r2SCAN predicts that tetragonal Li₂CaGeO₄ (#121) has a D_calc of 3.66 g/cc, an energy above the lowest-energy combination of other phases of -15 meV/atom and a cohesive energy of the solid of 5.01 eV atom⁻¹.